Simulation summary

| Crystal | Case | Theory | Remark | Result |
|---|---|---|---|---|
| dissociation of adsorbed B2 into 2 adsorbed B atoms on Ru(10-15) | - | harmonic transition-state theory on r²SCAN+rVV10//rev-vdW-DF2 | the same calculation in rev-vdW-DF2 missed its lab check on barriers | log10 of the forward rate constant in s⁻¹ (200 °C) 6.8; log10 of the forward rate constant in s⁻¹ (300 °C) 7.9; log10 of the forward rate constant in s⁻¹ (400 °C) 8.7; log10 of the backward rate constant in s⁻¹ (300 °C, per site at unit coverages) -0.2 |
| O3(ads) → O2(ads) + O(ads) on Rh(111) at a Cl precoverage of 6.0 nm⁻² | surface cell area 1.01 nm² | harmonic transition-state theory on r²SCAN+rVV10//rev-vdW-DF2 | the same calculation in rev-vdW-DF2 missed its lab check on clean surfaces' barriers; an adsorbed state may be short-lived; it may split as it lands; the saddle has no imaginary mode on a rigid slab; the saddle is mainly another motion than the bond's breaking; the slab's lower magnetic state isn't used | log10 of the forward rate constant in s⁻¹ (200 °C) 11.3; log10 of the forward rate constant in s⁻¹ (300 °C) 11.5; log10 of the forward rate constant in s⁻¹ (400 °C) 11.7 |
| loss of one H atom from adsorbed SiH2(CH3)2 to the Cu(111) surface, leaving SiH(CH3)2* and H* | - | harmonic transition-state theory on optB88-vdW//rev-vdW-DF2 | the same calculation in rev-vdW-DF2 missed its lab check on barriers | log10 of the forward rate constant in s⁻¹ (200 °C) 11.9; log10 of the forward rate constant in s⁻¹ (300 °C) 12.0; log10 of the forward rate constant in s⁻¹ (400 °C) 12.1; log10 of the backward rate constant in s⁻¹ (300 °C, per site at unit coverages) 9.8; log10 of the reaction probability per collision from the gas (300 °C) -0.4 |
| the reaction Mo((CH3)3CN)2(N(CH3)2)* → Mo((CH3)3CN)(N(CH3)2)* + (CH3)3CN* on Mo(321) | - | harmonic transition-state theory on r²SCAN+rVV10//rev-vdW-DF2 | the same calculation in rev-vdW-DF2 missed its lab check on barriers | log10 of the forward rate constant in s⁻¹ (200 °C) 7.9; log10 of the forward rate constant in s⁻¹ (300 °C) 8.7; log10 of the forward rate constant in s⁻¹ (400 °C) 9.2 |
| breakdown of Al(CH3)2 already adsorbed on Al-terminated θ-CuAl2(001) into co-products Al(CH3)* and CH3* | - | harmonic transition-state theory on rev-vdW-DF2 | this method missed its lab check on barriers | log10 of the forward rate constant in s⁻¹ (200 °C) 12.0; log10 of the forward rate constant in s⁻¹ (300 °C) 12.1; log10 of the forward rate constant in s⁻¹ (400 °C) 12.2; log10 of the backward rate constant in s⁻¹ (300 °C, per site at unit coverages) 9.2 |
| the reaction HCO* → CO* + H* on Si-terminated CoSi2(111) | - | harmonic transition-state theory on r²SCAN+rVV10//rev-vdW-DF2 | the same calculation in rev-vdW-DF2 missed its lab check on barriers | log10 of the forward rate constant in s⁻¹ (200 °C) 3.0; log10 of the forward rate constant in s⁻¹ (300 °C) 5.0; log10 of the forward rate constant in s⁻¹ (400 °C) 6.3; log10 of the backward rate constant in s⁻¹ (300 °C, per site at unit coverages) -2.6 |
| dissociation step *CCHO → *HCO + *C on the (111) facet of Ir | - | harmonic transition-state theory on optB88-vdW//rev-vdW-DF2 | the same calculation in rev-vdW-DF2 missed its lab check on barriers | log10 of the forward rate constant in s⁻¹ (200 °C) 4.1; log10 of the forward rate constant in s⁻¹ (300 °C) 5.4; log10 of the forward rate constant in s⁻¹ (400 °C) 6.4; log10 of the backward rate constant in s⁻¹ (300 °C, per site at unit coverages) 5.8 |
| reaction Ta(N(CH3)2)3(NH3)* → Ta(N(CH3)2)3* + NH3* on N-terminated ε-TaN(10-11) | - | harmonic transition-state theory on rev-vdW-DF2 | this method missed its lab check on barriers | log10 of the forward rate constant in s⁻¹ (200 °C) 7.8; log10 of the forward rate constant in s⁻¹ (300 °C) 8.9; log10 of the forward rate constant in s⁻¹ (400 °C) 9.7; log10 of the backward rate constant in s⁻¹ (300 °C, per site at unit coverages) -2.2 |